Within RPBE//r2SCAN+rVV10, the reaction S(g) → S(surface) on silver (111) surface, bare before adsorption, with 3.5 × 10¹⁴ S atoms/cm² adsorbed (cell area 0.86 nm²) (remark: r2SCAN+rVV10 missed its lab check) is found to have an integral reaction energy at this coverage, averaged from zero coverage of -3.06 eV.

Within r2SCAN+rVV10, the band of the O-C stretch of CH3 bonded to O (one mode per cell) at the reacting site before the step OMe* → O* + CH3* (earlier: OMe is adsorbed alone) on bare Ru(0001) (1.0 nm² cell) (remark: such values missed their lab check in r2SCAN+rVV10) is found to have a wave number (harmonic) of 1006 1/cm and a harmonic frequency with H replaced by D of 990 1/cm.

Hf at the coincidence interface between Ru(0001) and β-Si$_{3}$N$_{4}$(0001) (A = 1.58 nm² per solute, coincidence lattice of 25:3 surface meshes, azimuthal rotation 30°, Si$_{3}$N$_{4}$ strained by 2.6% and 2.6%) was studied in r2SCAN (remark: not checked against measurements; an idealized interface, with no sites tried inside the Si3N4; the fracture surfaces are metastable; includes a transfer of charge that parted faces wouldn't have), where its ΔE$_{seg}$^s, bulk Ru substitutional site → Si$_{3}$N$_{4}$ fracture surface (negative if segregation is favored) equals -1.53 eV.

Re on Si's site in 4H-SiC (P63mc) (4H polytype, charge +2, spin 1/2, on the quasi-cubic site of Si, about C1 symmetry, nucleus: Si with 4 C at 1.86 to 1.92 Å, 3.11 Å from the atom with the most spin, mean of 3 alike) was studied in r2SCAN on HSE06 geometries (remark: the isotropic part lacks core polarization), where its ²⁹Si Fermi contact term equals -54.7 MHz and its A$_{dip}$(²⁹Si) (A∥ = A$_{iso}$ + 2A_dip) equals -4.48 MHz.

Within r2SCAN molecular dynamics, one impact of a neutral 25 eV Kr atom on bare monoclinic HfO2(-111) (incident along the normal, aimed at a point 0.1 Å from the highest Hf atom, on a line that passes 1.69 Å from O at the top and 0.10 Å from Hf 0.9 Å below the top, slab at 0 K) (remark: not checked against measurements; the total energy wasn't well conserved; one trajectory, not a mean) is found to have a reflected Kr kinetic energy of 5.41 eV and an energy ratio E$_{1}$/E$_{0}$ of the scattered Kr projectile of 21.6 %.

Within HISS, (V_O + H) near the interface of amorphous SiO$_{2}$ with overlying monoclinic HfO$_{2}$(001) (distance from interface 1 into the amorphous SiO$_{2}$: 0.6 Å) (remark: one site in one model; shallow levels aren't counted; the passivant doesn't stay bonded at the defect; a nearby site is lower; a lower state of another sort isn't counted; includes a wider rearrangement of the stack; its rebonding leaves an atom further out short of a bond) is found to have a lowest-formation-energy charge state at the VBM of monoclinic HfO$_{2}$ of 3 e and a stable charge with the Fermi level at the CBM of monoclinic HfO$_{2}$ of -1 e.

Within harmonic transition-state theory on optB88-vdW//rev-vdW-DF2, the reaction SiCH3* → CH3* + Si* on Ni-terminated δ-Ni2Si(100) (axes b < a < c) precovered with 13.4 Si per nm² (A = 1.05 nm²) (remark: the same calculation in rev-vdW-DF2 missed its lab check on clean surfaces' barriers; the surface itself rearranges) is found to have a log10 of the forward rate constant in s⁻¹ at 200 °C of -5.4, a log10 of the forward rate constant in s⁻¹ at 300 °C of -2.3, a log10 of the forward rate constant in s⁻¹ at 400 °C of 0.0 and a lg(k$_{rev}$/s⁻¹) at 300 °C, site-normalised, unit coverages of -5.8.

an O vacancy in amorphous Ga2O3 (32 sampled sites that can trap electrons, Fermi level at the conduction band minimum) was studied in HSE06 (remark: a learned potential made the glass; not checked against measurements), where its fraction of sites with stable charge state +2 equals 6 %.

the reaction Hdmap* → dmap* + H* on Al-terminated Ni2Al3(10-11) (Hdmap: 1-dimethylamino-2-propanol, dmap: 1-dimethylamino-2-propoxide) was studied in harmonic transition-state theory on optB88-vdW//rev-vdW-DF2 (remark: the same calculation in rev-vdW-DF2 missed its lab check on barriers), where its log10 of the forward rate constant in s⁻¹ at 200 °C equals 12.6, its log10 of the forward rate constant in s⁻¹ at 300 °C equals 12.7, its log10 of the forward rate constant in s⁻¹ at 400 °C equals 12.7, its lg(k$_{rev}$/s⁻¹) at 300 °C, site-normalised, unit coverages equals -4.4 and its common logarithm of the reaction probability per molecule striking the surface from the gas at 300 °C equals 0.0.

Within r2SCAN, an In atom (neighbours O at 2.05, 2.13, 2.22, 2.23, 2.28 and 2.44 Å; nearest metal In at 3.20 Å; 2.62 Å from the defect) at interstitial H (charge +1; as a hydroxyl; nearest metals Zn at 2.4 Å, In at 2.5 Å, Zn at 2.5 Å, In at 2.6 Å and Zn at 3.0 Å) in amorphous indium-zinc oxide (1:3 In:Zn) (remark: not checked against measurements; a learned potential made the glass; without the cell's charged background, about 0.2 eV higher per unit of positive charge; with the core hole its sign may differ) is found to have an initial-state In 1s core-level binding energy shift relative to the In average in the defect-free film of 0.37 eV and an initial-state chemical shift of the In 1s XPS binding energy from the same atom's defect-free value of 0.38 eV.

A Ga atom (bonded to 4 O at 1.82 to 1.89 Å) in amorphous In-Ga-Zn-O (In:Ga:Zn = 2:3:1) (defect-free, melt-quenched sample 4) was studied in r2SCAN (remark: such values missed their lab check; a learned potential made the glass), where its NQCC C_Q for Ga-71 equals 13.2 MHz and its electric field gradient asymmetry parameter equals 0.63.

Within RPBE//rev-vdW-DF2, the reaction HfCp(NH)Cl2* → HfCpNCl2* + H* on Hf/N-terminated HfN(100) (remark: this method puts whole depositions too far uphill) is found to have a reaction energy E$_{rxn}$, non-interacting separate adsorbates of 0.34 eV.

Ru at the fcc Cu Σ13 (320)[001] symmetric tilt boundary (one impurity atom per 0.69 nm²) was studied in r2SCAN (remark: this method missed its lab check), where its solute segregation energy to the lowest-energy site from a substitutional site in bulk Cu (negative if bound) equals -0.17 eV.

antipolar orthorhombic (Pbca) ZrO$_{2}$ doped with 12.5 cat.% Sc, charge-compensated by oxygen vacancies on 3.12% of the O sites (polar-phase (001) in-plane lattice, ε$_{∥}$ = +2%, this phase in its lowest-energy epitaxial orientation, single quasirandom Zr$_{28}$Sc$_{4}$O$_{62}$ supercell) was studied in r2SCAN+rVV10, where its volume per cation equals 34.28 Å³ and its average in-plane stress (positive = tensile, negative = compressive) equals 5.7 GPa.

InSb (space group F-43m) doped with 4.5×10²⁰ cm⁻³ Ca occupying 3.12% of the In sublattice (without spin-orbit coupling, r2SCAN+rVV10 cell size and shape kept as before doping, periodically spaced neutral dopants) was studied in LAK on r2SCAN geometries (remark: not checked against measurements), where its Fermi level position below the valence band maximum of the undoped host at the same hole concentration with a jellium background equals 0.198 eV.

Within r2SCAN, Be_i at a perfect screw dislocation on the basal plane of gallium mononitride (P6$_{3}$mc) (Burgers vector 1/3⟨11-20⟩, line along ⟨11-20⟩, core structure: shuffle set, in the middle of a six-membered ring, one defect per 12.7 Å of line) (remark: this method missed its lab check in Si; the core shifts or is rebuilt, so it depends on the defects' spacing) is found to have a binding energy to the dislocation (positive = attractive) at a Fermi level 0.16 eV above the VBM of 2.24 eV and a binding energy to the dislocation (positive = attractive) at a Fermi level 2.15 eV above the VBM of 3.66 eV.

one In-for-Al substitution 5.7 Å deep in NiAl(100) with Al termination was studied in r2SCAN+rVV10 on rescaled rev-vdW-DF2 geometries (remark: the same calculation in rev-vdW-DF2 missed its lab check on pure metals; the clean slab may be magnetic), where its substitution energy E$_{sub}$ with InH$_{3}$ gas minus 3/2 H$_{2}$ as the In reservoir and solid Al as the Al reservoir equals -0.38 eV.

Within r2SCAN-D4/SMD//B3LYP-D4, the aqueous cleavage of the Si-O bond of Si(NH2)2(OH)-OSiH3 (a cluster model of silicon oxynitride) by HF2⁻ with NH4⁺ (3 further explicit waters, etchant at 1 mol/L, its parts already together, associative path) (remark: this method missed its lab check) is found to have a Gibbs free energy of association of the separated reactants into the reactant complex at 25 °C of -1.7 kJ/mol, a Gibbs energy of activation Δ‡G for TS1 measured from the isolated reactants (formation of the Si-F bond, 25 °C) of 23.4 kJ/mol, a Gibbs free energy of the first intermediate (adduct) relative to the separated reactants at 25 °C of -40.0 kJ/mol, a G(TS2) − G(separated reactants) for H transfer at 25 °C of -10.0 kJ/mol, a Gibbs free energy of the second intermediate (adduct) relative to the separated reactants at 25 °C of -40.4 kJ/mol and a Gibbs energy of the third activated complex (Si-F bond forming) minus the summed Gibbs energies of the individual reactants at 25 °C of -19.5 kJ/mol.

Within r2SCAN+rVV10, initially bare α-Al$_{2}$O$_{3}$(1$\bar{1}$02) with 6.6 × 10¹⁴ O atoms/cm² each replaced by 2 Cl (cell area 1.22 nm²) (remark: a rebuilt layer, which a real surface needn't reach) is found to have a change in the vacuum level from the unmodified surface, with potentials aligned deep in the slab of 2.34 eV.

Within PBEsol ΔSCF on r2SCAN+rVV10 geometries, a C atom (in CH3O; bonded to 3 H and O) of the adsorbed product of the step MeOH → OMe* + H* (MeOH dissociates at a bond to H) on pristine TiN(100) (coverage 0.86 × 10¹⁴ cm⁻²) (remark: its lab check passed, but had no case like this; the program warned about the relaxation's electronic state; the product may have lower forms; the hole is probably overscreened in this small cell) is found to have a C 1s BE (vs. E$_{F}$, one-point calibration to experiment) of 286.65 eV.

An O atom (bonded to 1 In, 1 Ga and 2 Zn; 3.04 Å from the defect) at interstitial H (charge +1; as a hydroxyl; nearest metals Zn at 2.3 Å, Ga at 2.4 Å, Zn at 2.5 Å, Ga at 2.6 Å and Zn at 3.1 Å) in amorphous In-Ga-Zn-O (In:Ga:Zn = 1:1:4) was studied in HSE06 on r2SCAN geometries (remark: such values missed their lab check; a learned potential made the glass; includes a lasting rearrangement of the glass), where its ¹⁷O quadrupolar coupling constant C_Q equals 1.97 MHz.

A surface Ti atom (bonded to 8 Si, and to Cl of the adsorbate; 0.1 Å above the adsorbate-free surface's top heavy atom; one of 3 alike) beside reacted InCl3 (split into In (on Si) and 3 × Cl (on Ti)) on clean C54-TiSi$_{2}$(001) slab (coverage 0.64 × 10¹⁴ cm⁻²) was studied in r2SCAN ΔSCF on r2SCAN+rVV10 geometries (remark: its lab check passed, but had no case like this; the thin slab distorts; the surface is metastable, as it has a lower form; other products may be lower), where its ΔE$_{B}$(Ti 2p3/2) relative to the substrate line equals 0.88 eV, its Ti 2p3/2 XPS shift due to initial-state effects, measured from the substrate's own peak equals 1.18 eV and its final-state (screening) contribution to the Ti 2p3/2 binding energy shift from the substrate line equals -0.30 eV.

HfO$_{2}$ in the monoclinic P21/c phase, anion-doped with S on 6.25% of anion sites (variable-cell relaxation to zero stress, Hf$_{32}$O$_{60}$S$_{4}$ supercell) was studied in r2SCAN (remark: not checked against measurements), where its shortest lattice parameter of the pseudocubic cell equals 5.172 Å, its middle pseudocubic lattice parameter equals 5.228 Å and its maximum pseudocubic lattice parameter equals 5.277 Å.

Within ωB97M-V/SMD//B3LYP-D4, the aqueous intermediate for Si-C bond scission in the low-k SiCOH cluster model Si(CH$_{3}$)(OH)$_{2}$-CH$_{3}$ by HF$_{2}$⁻ (3 further explicit waters, etchant at 1 mol/L, associative path; at this point: adduct) is found to have a Wiberg bond order (WBO) of the silicon–carbon bond to the leaving group of 0.79, an IAO atomic charge at the Si centre of 1.71 e, a net atomic charge of the leaving C from IAO population analysis of -0.91 e and a Wiberg bond index of the newly formed Si–F bond of 0.46.